1. non-crystalline In–Ga–Zn oxide with [In]:[Ga]:[Zn] = 2:1:3, In atom (with a share of the trapped electrons; neighbours O at 2.16, 2.26, 2.33, 2.40 and 2.42 Å; nearest metal Zn at 2.77 Å; 3.04 Å from the defect) at interstitial H (charge -1; as a hydroxyl; nearest metals Zn at 2.2 Å, In at 2.4 Å, In at 2.6 Å, Zn at 2.7 Å and Zn at 2.8 Å): r²SCAN (remark: such values missed their lab check, which had only other elements; a learned potential made the glass; it may ionize in a larger cell; metals trap two of the electrons, and in HSE06 such forms are almost never as stable as charge +1) C_Q (e²qQ/h) of ¹¹⁵In -260 MHz, asymmetry ηQ of the quadrupole coupling tensor 0.32